Within SCAN+rVV10, triclinic Be4Sn4P4BiSb3 (P1) (remark: doubtful: it includes the strain energy of another functional's geometry) is found to have an energy of mixing ΔE_mix (reference states: BeSnPBi and BeSnPSb, both in space group Cc) of 0.991 meV per atom.
Within HSE06 hybrid DFT, rhombohedral MgLaPd4In2(11-20) surface (R-3m) (d_slab = 9.1 Å) is found to have a work function of 3.96 eV.
triclinic CsHIF7(100) surface (P-1) (d_slab = 10.2 Å) was studied in HSEsol+SOC (remark: doubtful: it includes the strain energy of another functional's geometry), where its E_surf equals 0.14 J/m2.
Within HSE06+D3(BJ), a neutral missing hafnium atom in rhombohedral HfSeH2 (R-3m) (32-atom host supercell, chemical potentials taken from the elemental phases) (remark: doubtful: it includes the strain energy of another functional's geometry) is found to have a defect formation enthalpy ΔHf of 7.01 eV.